Task: estimate the GGA-PBEsol result for the band of the symmetric C-H stretch of CH3 bonded to C (one mode per cell) at the reacting site after the step O-H* + Hf(MeCp)2Me(OMe) → O-Hf(MeCp)Me(OMe)* + MeCpH on α-cristobalite SiO2(101) with 4.9 single silanols per nm² (1.6 nm² cell) (remark: such values missed their lab check in r2SCAN+rVV10; the product may have lower forms).
Answer: harmonic wavenumber 2948 cm⁻¹

Task: estimate the r²SCAN result for an O atom (bonded to 4 In; 2.71 Å from the defect) at an O vacancy holding one H (charge -1; as H on metal; the missing O was bonded to 2 In and 2 Zn; nearest metals In at 2.2 Å, In at 2.3 Å, Zn at 2.4 Å, Ga at 2.9 Å and Zn at 3.0 Å) in amorphous mixed oxide of indium, gallium and zinc in the atomic proportions 2:1:3 (remark: such values missed their lab check; a learned potential made the glass; it may ionize in a larger cell; metals trap two of the electrons, and in HSE06 such forms are almost never as stable as charge +1; the sign means little, as η is near 1).
Answer: C_Q (e²qQ/h) of ¹⁷O 2.27 MHz and quadrupolar asymmetry parameter η_Q 0.99

Q: What does harmonic transition-state theory on optB88-vdW//rev-vdW-DF2 give for the reaction H2* → 2 H* on Al/Ir-terminated IrAl(110) precovered with 8.8 Cl per nm² (1.02 nm² cell) (remark: the same calculation in rev-vdW-DF2 missed its lab check on clean surfaces' barriers; the surface itself rearranges; the barrier may be too low, as DFT didn't follow the whole path)?
A: The log₁₀(k_−1/s⁻¹), reverse step, per site with θ = 1 for each reacting adsorbate, T = 300 °C is -3.1.

Q: What does HSE give for Ba on Hf's site in monoclinic HfO2 (P21/c) (charge -1, spin 1/2, about C1 symmetry, nucleus: Hf with 7 O at 2.02 to 2.32 Å, 2.12 Å from the atom with the most spin) (remark: this charge is never the stable one)?
A: The atomic spin population (Voronoi partitioning) is 0.002 electrons and the integrated d spin density inside the atomic PAW sphere is 0.001 electrons.

Q: What does harmonic transition-state theory on r²SCAN+rVV10//rev-vdW-DF2 give for the surface reaction N2O* → N2* + O* on the (111) face of iridium at an initial methylcyclopentadienyl (MeCp) coverage of 1.9 nm⁻² (supercell area of 1.61 nm²) (remark: the same calculation in rev-vdW-DF2 missed its lab check on clean surfaces' barriers)?
A: The log10 of the forward rate constant in s⁻¹ at 200 °C is 12.7, the log10 of the forward rate constant in s⁻¹ at 300 °C is 12.8, the log10 of the forward rate constant in s⁻¹ at 400 °C is 12.8, the log₁₀(k_−1/s⁻¹), reverse step, per site with θ = 1 for each reacting adsorbate, T = 300 °C is -6.7 and the log10 of the reactive sticking probability at 300 °C, assuming no blocking by the layer is 0.0.

Task: estimate the r²SCAN+rVV10 result for wz-Zn0.67Mg0.33O alloyed with Se at an anion fraction of 4.17% (zero stress, one Zn32Mg16O46Se2 special quasirandom structure (SQS)).
Answer: mean Z*_⊥(Zn), perpendicular to c 2.01 e, average Born effective charge of Zn, ∥ c 2.07 e, mean Z*_⊥(Mg), perpendicular to c 1.92 e, average Born effective charge of Mg, ∥ c 2.03 e, mean Z*_⊥(O), perpendicular to c -2.01 e and average Born effective charge of O, ∥ c -2.08 e

Q: What does GGA-PBEsol give for Al diffusion along the [1-100] symmetric tilt boundary with a (11-24) boundary plane in hcp Ru (remark: the same calculation in r2SCAN missed its lab check)?
A: The solute segregation energy from the preferred site in bulk ruthenium (negative for binding) is -0.60 eV.

Task: estimate the PBEsol + non-self-consistent spin-orbit coupling on rescaled r²SCAN geometries result for a freestanding 2.45 nm thick membrane with (0001) surface orientation, made of tantalum nitride (Ta2N) (P-3m1, No. 164) (15-atomic-layer slab, both surfaces Ta-terminated, unrelaxed spacing of 1.26 Å to the subsurface N layer, T = 300 K, transport along [11-20]) (remark: not checked against measurements).
Answer: ballistic conductance per unit width at E − E_F = -0.2 eV 20.4 G₀/nm, ballistic conductance per unit width at E − E_F = -0.1 eV 18.7 G₀/nm, ballistic conductance per unit width at E − E_F = +0.1 eV 16.7 G₀/nm and ballistic conductance per unit width at E − E_F = +0.2 eV 16.2 G₀/nm

Q: What does PBE0-D3(BJ) on r²SCAN+rVV10 geometries give for the reaction Hf-O + H2 → Hf-H + H-O of one molecule with one Hf-O bond in La2Hf2O7 with an amorphous structure (lowest-lying among such bonds considered) (remark: barely checked against measurements; a learned potential made the glass; probably about 0.2 eV too low, to judge by coupled cluster on molecules; the search is unsure in glasses with a metal; the molecule may have easier ways to react; the energy may include a settling of the glass)?
A: The relative TS energy ΔE_TS (w.r.t. the gas-phase reactant and guest-free glass) is 0.50 eV.

Task: estimate the HSE result for C on O's site next to Y on Al's site in alpha-Al2O3 (R-3c) (charge +3, spin 1/2, about C1 symmetry, nucleus: O with 1 C at 1.41 Å, 2 Al at 1.91 to 2.11 Å and 1 Y at 2.39 Å, 1.41 Å from the atom with the most spin).
Answer: isotropic hyperfine parameter a for ¹⁷O -7.83 MHz, axial component of the ¹⁷O hyperfine tensor, (A∥ − A_iso)/2 -12.8 MHz, ¹⁷O quadrupolar coupling constant C_Q -7.94 MHz, electric field gradient asymmetry parameter 0.24, atomic spin population (Voronoi partitioning) 0.068 electrons and s-orbital spin population in the atom's PAW sphere 0.001 electrons

Task: estimate the r²SCAN result for an O atom (neighbours Ga at 1.90 Å (which has 4 O), Ga at 1.91 Å (3 O), In at 2.08 Å (4 O); 2.65 Å from the defect) at an O vacancy holding one H (charge 0; as H on metal; the missing O was bonded to 3 Ga; nearest metals Ga at 1.8 Å, Ga at 2.1 Å, Ga at 2.3 Å, Zn at 2.8 Å and Ga at 3.1 Å) in amorphous mixed oxide of indium, gallium and zinc in the atomic proportions 1:4:1 (remark: not checked against measurements; a learned potential made the glass; this form is never the stable one in HSE06).
Answer: oxygen-17 isotropic hyperfine coupling (HFC) -62.4 MHz, smallest-magnitude principal value of the ¹⁷O hyperfine tensor -54.0 MHz, ¹⁷O hyperfine tensor eigenvalue of second-largest magnitude -54.2 MHz and ¹⁷O hyperfine tensor eigenvalue of greatest magnitude -78.9 MHz

Q: What does HSE give for a nearest-neighbor Li_Ga–S_O pair in beta-Ga2O3 (charge -1, spin 1/2, on the Ga site with 4 O at a mean 1.84 Å and the O site with 3 Ga at a mean 1.91 Å, about Cs symmetry, nucleus: O with 4 Ga at 1.87 to 2.09 Å, 3.03 Å from the atom with the most spin, mean of 2 alike) (remark: this charge is never the stable one)?
A: The smallest-magnitude principal value of the ¹⁷O hyperfine tensor is -2.55 MHz, the ¹⁷O A-tensor eigenvalue of intermediate magnitude is -2.82 MHz, the ¹⁷O A-tensor eigenvalue of largest magnitude is -14.4 MHz and the core correction A_1c to the ¹⁷O Fermi-contact hyperfine coupling is 2.95 MHz.

Task: estimate the r²SCAN on HSE06 geometries result for the complex formed by a vanadium substitutional on Si and the H interstitial in 4H-SiC (4H polytype, charge 0, spin 1, on the quasi-cubic site of Si, about Cs symmetry, nucleus: V with 1 H at 1.74 Å and 5 C at 1.97 to 2.54 Å, part of the defect and with the most spin).
Answer: atomic spin population (Voronoi partitioning) 1.709 electrons

Q: What does GGA-PBEsol give for intermetallic Ru2Al3 (I4/mmm, No. 139) (structure type Os2Al3, shear plane (110), shear direction [1-10], other σ_ij = 0)?
A: The true stress in shear at 1.4% strain is 1.45 GPa, the true stress in shear at 3.5% strain is 3.63 GPa, the true stress in shear at 7% strain is 7.21 GPa, the true stress in shear at 10.5% strain is 10.5 GPa, the true stress in shear at 14% strain is 13.1 GPa and the true stress in shear at 15.8% strain is 14.1 GPa.

Q: What does B3LYP-D4/C-PCM give for the intermediate in the aqueous cleavage of the Si-Ge bond of SiH(GeH3)(OH)-GeH3 (a cluster model of SiGe) by HF with H3O⁺ (3 further explicit waters, etchant at 1 mol/L, its parts already together, associative path; at this point: adduct)?
A: The internuclear distance of the scissile Si–Ge bond to the leaving group is 2.394 Å, the length of the new Si-F bond is 1.707 Å and the angle between the newly formed bond and the leaving-group bond is 98 deg.

Task: estimate the r²SCAN+rVV10 result for a shorted capacitor of tetragonal (P4mm) BaTiO3 (001) on SrO-ended SrRuO3(001) and under SrO-ended SrVO3(001) (17 cation planes thick, ending in TiO2, cubic perovskite SrRuO3 and cubic perovskite SrVO3 strained to fit the film, abrupt single-domain model, polarized away from the top interface, planes counted from the interface that the polarization points away from) (remark: not checked against measurements).
Answer: layer-resolved density of states at E_F for cation layer 7 1.3e-06 per eV per cation, layer-resolved density of states at E_F for cation layer 8 2.3e-08 per eV per cation, layer-resolved density of states at E_F for cation layer 9 1.6e-06 per eV per cation, layer-resolved density of states at E_F for cation layer 10 1.1e-07 per eV per cation, layer-resolved density of states at E_F for cation layer 11 2.2e-05 per eV per cation and layer-resolved density of states at E_F for cation layer 12 1.6e-06 per eV per cation